Calculated properties

- Mn4O3S3 (space group R32), -1.5% (0001) biaxial strain: HSEsol total magnetic moment per atom 0.0 μ_B/atom
- MnZrCaSrO6 (space group Pmmm): LDA total magnetic moment per atom 0.3 μ_B/atom
- EuBi3 (space group P4/mmm), +0.75% biaxial strain in the (001) plane: r²SCAN total magnetic moment per atom 0.0 μ_B/atom
- RuTiSr2O6 (space group I4/m), at the lattice parameters of Sr2ZrRuO6: PBE total magnetic moment per atom 0.2 μ_B/atom
- NiFe2Pt3 (space group Pmm2), at the lattice parameters of Mn3Fe2Ni: r²SCAN total magnetic moment per atom 1.1 μ_B/atom
- VS2, ultrathin sheet: vdW-DF (remark: doubtful) total magnetic moment per atom 0.3 μ_B/atom
- WTiCN (space group P3m1), [0001] axis strained uniaxially by -1%: LDA total magnetic moment per atom 0.0 μ_B/atom
- MoVS4 (space group P-6m2): r2SCAN+rVV10 total magnetic moment per atom 0.2 μ_B/atom
- Ni2BaP2O8 (space group R-3), (10-10) plane strained biaxially by +1.5%, remaining dimensions unchanged: r²SCAN total magnetic moment per atom 0.0 μ_B/atom
- ReMo2WS8 (space group P3m1): PBE+D3(BJ) total magnetic moment per atom 0.0 μ_B/atom
- Ni3Pt2Co3 (space group P-4m2), -1.6% (001) biaxial strain: LDA total magnetic moment per atom 0.9 μ_B/atom
- LiSbMn2O6 (space group P4mm): r²SCAN total magnetic moment per atom 0.6 μ_B/atom
- Ni2La (space group Fd-3m), at the lattice parameters of ZrNi2: PBE total magnetic moment per atom 0.0 μ_B/atom
- Heusler MnRu2Si (space group Fm-3m), +1.5% biaxial strain in the (001) plane: r²SCAN total magnetic moment per atom 0.8 μ_B/atom
- FePtNi (space group P3m1), -1% biaxial strain in the (0001) plane: PBEsol total magnetic moment per atom 1.3 μ_B/atom
- NiPtCo2Fe4 (space group Amm2), [100] axis strained uniaxially by -1.2%: PBEsol total magnetic moment per atom 1.9 μ_B/atom